Simulation summary

crystal, symmetry, method, remark, highest optical phonon frequency at Γ [cm^-1]
ordered MgMnSi₀.₇₅Ge₀.₂₅, I4mm, DFT-PBEsol, not the ground state; without LO-TO splitting, 377
CaHg₂Zn₂Te₅, R3m, DFT-r2SCAN, without LO-TO splitting, 230